Computed values

| Formula | System | Theory | Remark | N 1s core-level shift with respect to N bound to 2 C and Hf in gas-phase Hf(NMe2)4 [eV] |
|---|---|---|---|---|
| amorphous HfO2 with 6.7 F per nm² | N atom (bonded to 2 C and Hf; one of 2 alike) of intact adsorbed Hf(NMe2)4, coverage 0.84 per nm² | PBEsol ΔSCF on r²SCAN+rVV10 geometries | not checked against measurements; one small patch, and a learned potential made the glass; the surface is metastable, as it has a lower form | 0.77 |